[PBEsol ΔSCF on r2SCAN+rVV10 geometries] hydroxylated m-ZrO2(001) at a bridging OH coverage of 7.5 nm⁻², surface Zr atom (bonded to 6 O, and to O of the adsorbate; 1.1 Å below the adsorbate-free surface's top heavy atom) beside reacted acetic acid (split into C2H3O2 (on Zr) and H (on O)), surface concentration Γ = 0.93 nm⁻² (remark: its lab check passed, but had no case like this; other products may be lower; less sure for a transition metal in a compound): ΔBE(Zr 3d5/2) vs. the substrate peak = 0.31 eV